DFT results

| formula | case | method | new Ga-Ge bond length in the product [Å] | new C-Ge bond length in the product [Å] |
|---|---|---|---|---|
| clean Ge(001)-(2×1) surface | reaction Ga(C2H5)3(g) → Ga(C2H5)2* + C2H5* (dissociative adsorption; the two halves go to the two atoms of one dimer) at whichever two nearby dimer atoms give the lowest path (bare Ge and bare Ge), surface cell area 2.56 nm² | r²SCAN+rVV10 | 2.43 | 1.99 |